HgCdMg₂Te₄ in #156
functional: SevenNet-l3i5+D3(BJ) (machine-learned potential)
volume: 34.1 Å3/atom

1:2 ordered perovskite Ta₂CaBa₃O₉
functional: r²SCAN+SOC
volume: 14.7 Å3/atom

Hf₃C in #71
functional: HISS
volume: 18.3 Å3/atom

Sn₂Cd₂P₃Sb in #5
functional: r²SCAN+rVV10
volume: 27.3 Å3/atom

Ru₂HfB₂ in #139, P = 8 GPa
functional: PET-MAD-S 1.6 (machine-learned potential)
volume: 11.8 Å3/atom

AuCsS in #63
functional: DFT (PBEsol)
volume: 32.4 Å3/atom

CuZnAl4 in I41/amd
functional: DFT (PBEsol)
volume: 16.4 Å3/atom

Au₇Pd₂ in #162
functional: EAM (force field)
volume: 16.5 Å3/atom

Bi5SbAs3Se3 in Cm
functional: DFT (PBEsol)
volume: 26.4 Å3/atom

AuLi₂Br in #225
functional: PET-MAD-S 1.6 (machine-learned potential)
volume: 19.7 Å3/atom

MoW₂S₆ in #8, +1.2% isotropic strain within the (001) plane
functional: PET-OMat-S+D3(BJ) (machine-learned potential)
volume: 17.9 Å3/atom

SnInCa₂ in #123
functional: DFT (PBEsol)
volume: 26.9 Å3/atom